{"compound": "F₈PbSr₃", "space_group": "I4/mmm", "method": "HSE", "calculated VBM–CBM gap [eV]": 6.78}
{"compound": "Bi₂O₇Si₂", "space_group": "C2/m", "system": "(110) surface", "method": "r²SCAN", "surface formation energy [J/m^2]": 0.63}
{"compound": "CCl₃F₃Si", "space_group": "C2/m", "method": "HSE", "calculated VBM–CBM gap [eV]": 7.75}
{"compound": "Mg2Ge2As3P", "space_group": "C2", "method": "the study of doping limits (r2SCAN, against HSE06's band edges)", "n-type doping limit (E_CBM − EF) [eV]": 0.24, "lowest Fermi level attainable by p-type doping, referenced to the VBM [eV]": 0.21, "higher of the two doping limits, each measured into the gap from its band edge [eV]": 0.24}